First-principles data

| formula | case | theory | remark | ΔEB(O 1s, initial state) with respect to the pristine-film O average [eV] | O 1s BE shift (initial state only, same atom, defective minus pristine) [eV] |
|---|---|---|---|---|---|
| amorphous InGaZnO₄ (a-InGaZnO₄) | O atom (bonded to 1 In and 2 Ga; 2.32 Å from the defect) at interstitial H (charge +1; as a hydroxyl; nearest metals Ga at 2.4 Å, Zn at 2.5 Å, Zn at 2.7 Å, Zn at 2.8 Å and Ga at 3.0 Å) | r2SCAN | not checked against measurements; a learned potential made the glass; without the cell's charged background, about 0.2 eV higher per unit of positive charge; with the core hole its sign may differ | 0.30 | 0.17 |